When BiZrSc (100) (#129) (t<sub>film</sub> = 10.6 Å) is calculated with r²SCAN+SOC, the density of states within about 0.2 eV of the Fermi energy is 1.032 states/eV per atom.
We ran r²SCAN+SOC on a Zn substitutional on Ga (ZnGa) (5-fold site) in Ga<sub>3</sub>AuPd<sub>4</sub>Sr<sub>2</sub> (#115) (doped with 6.67% zinc) and found that its density of states within about 0.4 eV of the Fermi energy is 0.419 states/eV per atom.
When HfZr2 (P6/mmm) is calculated with BLYP, the density of states within about 0.2 eV of the Fermi energy is 0.852 states/eV per atom and the mean carrier speed at the Fermi energy is 3.487 10⁵ m/s.
We ran r²SCAN on Ta2Ni4AlGe5 (I4/mmm) and found that its density of states within about 0.4 eV of the Fermi energy is 0.452 states/eV per atom.
We ran WC on SrSiS<sub>3</sub> (#221) and found that its density of states within about 0.4 eV of the Fermi energy is 0.408 states/eV per atom.
We ran HSE06 on the (100) surface of LiMgBN2 (I-4m2) (3.8 Å film) and found that its average nearest-neighbor distance ⟨d<sub>NN</sub>⟩ is 1.589 angstrom, its film thickness measured between the outermost atomic centers is 2.071 angstrom and its smallest interatomic separation is 1.320 angstrom.
When a Hf substitutional on Bi (Hf<sub>Bi</sub>) in dreyerite (VBiO<sub>4</sub>) (1 of 6 replaced) is calculated with LDA+U, the net spin magnetic moment per cell is 1.001 Bohr magnetons and the largest single-site spin moment (m<sub>max</sub>) is 0.522 Bohr magnetons.
When the neutral Ni vacancy (VNi) in NiIr<sub>3</sub> (#47) (32-site supercell, μ_Ir at the Ir-rich limit) is calculated with PET-OMAD-S (machine-learned potential), the defect formation enthalpy ΔH<sub>f</sub> is 1.65 eV.
We ran r²SCAN on GaCoFe<sub>4</sub> (#123) and found that its magnetization M is 2.04 μB per atom.
We ran r²SCAN on Na<sub>6</sub>OTe<sub>2</sub> (10-10) (#164) (t<sub>film</sub> = 11.8 Å) and found that its ionization energy is 4.67 eV.
When a Hf substitutional on vanadium (Hf<sub>V</sub>) in V<sub>2</sub>NiSe<sub>6</sub> (#12) (1 of 6 replaced) is calculated with r²SCAN+D3(BJ), the substitution energy is -1.44 eV.
We ran optB88-vdW on the (110) surface of rock-salt GaN (Fm-3m) (4.5 Å film) (remark: doubtful: it includes the strain energy of another functional's geometry) and found that its surface energy is 2.09 J m-2.
When a Cr substitutional on Cu (CrCu) in BiCu<sub>2</sub>AgF<sub>8</sub> (#97) (1 of 4 replaced) is calculated with r²SCAN+rVV10 (remark: doubtful: the moment doesn't fit the electron count, so bands are partly filled on this k-mesh), the net spin magnetic moment per cell is 6.683 Bohr magnetons and the largest single-site spin moment (m<sub>max</sub>) is 3.144 Bohr magnetons.
When a Mg substitutional on vanadium (Mg<sub>V</sub>) in V<sub>2</sub>ZnO<sub>4</sub> (#141) (1 of 8 replaced) is calculated with PBEsol, the lattice parameter along the a axis is 5.844 angstrom, the c lattice constant is 8.350 angstrom, the average nearest-neighbor distance at the 6-coordinate dopant site is 2.058 angstrom and the ΔV<sub>atom</sub>/V<sub>atom</sub> is -0.202 %.
We ran HISS on SmNbO4 (C2/c) and found that its magnetization M is 0.83 μB per atom.
We ran MACE-MPA-0 (machine-learned potential) on an Al substitutional on Zn (AlZn) in Zn<sub>2</sub>Ti<sub>3</sub>O (#213) (1 of 8 replaced) and found that its substitution energy is -0.46 eV.
We ran r²SCAN+rVV10 on Sn<sub>3</sub>AgNi<sub>3</sub> (#8) and found that its density of states within about 0.2 eV of the Fermi energy is 0.494 states/eV per atom.
We ran vdW-DF3-opt1 on Al<sub>4</sub>Cu<sub>3</sub>Ir<sub>4</sub>Mo (100) (#5) (t<sub>film</sub> = 12.2 Å) and found that its work function is 4.94 eV.
When Mn<sub>2</sub>PbCl<sub>6</sub> (#162) is calculated with HISS, the largest single-site spin moment (m<sub>max</sub>) is 4.646 Bohr magnetons.
We ran PET-OMat-S (machine-learned potential) on NiAg2Al5 (R3m) and found that its formation energy from the elements is -0.06 eV per atom.
We ran HISS on the (110) surface of CoAgCu4 (P4mm) (5.5 Å film) (remark: doubtful) and found that its spin polarization around the Fermi energy is 21.05 %.
When Zr<sub>2</sub>Ti<sub>3</sub>C<sub>2</sub>N<sub>3</sub> (100) (#12) (t<sub>film</sub> = 13.5 Å) is calculated with PBEsol, the density of states within about 0.2 eV of the Fermi energy is 0.371 states/eV per atom.
When Co<sub>2</sub>RhLa<sub>6</sub> (11-20) (#162) (t<sub>film</sub> = 13.9 Å) is calculated with r²SCAN, the density of states within about 0.2 eV of the Fermi energy is 0.956 states/eV per atom.
We ran PET-OMat-S (machine-learned potential) on the neutral Cd vacancy (VCd) in CdMgSTe (#25) (32-atom supercell, elemental reference states) and found that its defect formation enthalpy ΔH<sub>f</sub> is 2.41 eV.
When SnZn<sub>2</sub>Se<sub>3</sub>S (#8) is calculated with PBEsol, the hole effective mass (harmonic mean over directions) is 0.248 m_e, the median optical transition energy is 4.495 eV and the ΔE<sub>mix</sub> vs. P-42m Zn<sub>2</sub>SnSe<sub>4</sub> and P-42m Zn<sub>2</sub>SnS<sub>4</sub> is 3.178 meV atom⁻¹.
We ran HSE06 on ScK<sub>2</sub>CsP<sub>2</sub>O<sub>8</sub> (#164) and found that its calculated max. energy gap near E<sub>F</sub> is 6.158 eV and its calculated gap between the highest occupied and lowest unoccupied levels is 6.158 eV.
We ran MACE-MPA-0 (machine-learned potential) on AlIrO<sub>4</sub> (#65) and found that its average volume per atom is 10.2 Å3/atom.
We ran r²SCAN on Pt<sub>2</sub>CaGeSi (100) (#129) (t<sub>film</sub> = 8.5 Å) and found that its work function is 4.21 eV.
We ran r²SCAN on CuNi<sub>3</sub>Y<sub>2</sub> (10-10) (#194) (t<sub>film</sub> = 13.2 Å) and found that its surface energy is 1.41 J m-2.
We ran SevenNet-0 (machine-learned potential) on Ag<sub>3</sub>Na<sub>9</sub>Sb<sub>4</sub>O<sub>16</sub> (#3) (remark: doubtful: the cell and its end members may not have kept one structure) and found that its ΔE<sub>mix</sub> vs. P4122 Ag<sub>3</sub>SbO<sub>4</sub> and P4122 Na<sub>3</sub>SbO<sub>4</sub> is -0.062 meV atom⁻¹.
When a P substitutional on C (PC) (site 1 of 2) in Ti<sub>4</sub>C<sub>3</sub>Sb (#194) (doped with 16.7% phosphorus) is calculated with r²SCAN, the lattice parameter along the a axis is 3.184 angstrom, the c lattice constant is 23.90 angstrom, the average nearest-neighbor distance at the 6-coordinate dopant site is 2.494 angstrom and the ΔV<sub>atom</sub>/V<sub>atom</sub> is 5.216 %.
When a Sb substitutional on Se (SbSe) (site 1 of 3) in MoWSe<sub>3</sub>Te (#164) (1 of 24 replaced) is calculated with r²SCAN+D3(BJ), the lattice parameter along the a axis is 3.369 angstrom, the c lattice constant is 26.51 angstrom, the average nearest-neighbor distance at the 3-coordinate dopant site is 2.715 angstrom and the ΔV<sub>atom</sub>/V<sub>atom</sub> is 0.208 %.